{"formula": "HfNiTe₄", "sg": "P31m", "xc": "r2SCAN+rVV10", "ρ [g/cm3]": 7.86, "energy relative to competing phases [meV atom⁻¹]": 151, "atomisation energy per atom [eV/atom]": 4.06, "DOS(EF) [per eV per atom]": 0.60}
{"formula": "PtMgLa₂Se₅", "sg": "I4/mcm", "xc": "r2SCAN+rVV10", "ρ [g/cm3]": 6.34, "energy relative to competing phases [meV atom⁻¹]": 266, "atomisation energy per atom [eV/atom]": 4.78, "DOS(EF) [per eV per atom]": 0.17}